When MoSTe/BiITe bilayer is calculated with r2SCAN+rVV10, the binding energy is 14.3 meV/Å², the spacing is 3.84 Å and the interface dipole is -0.0781 eV.
When Fm-3m Cu(100) on Pnma Ca2Sn(100), fit 4 is calculated with r2SCAN+rVV10, the shortest distance across is 2.57 Å and the interface dipole is 2.45 eV.
We ran r2SCAN+rVV10 with HSE06 band edges on Pm3̄m BaSnO₃(100) on an I4̄2m Cu₂CdSiTe₄(001) substrate and found that its valence offset (film less substrate) is -1.63 eV and its conduction offset (film less substrate) is -0.183 eV.
When Fdd2 TiP₂S₆(100) on a Pna2₁ ZnGeN₂(010) substrate is calculated with r2SCAN+rVV10 with HSE06 band edges, the valence offset (film less substrate) is -0.342 eV and the conduction offset (film less substrate) is -1.28 eV.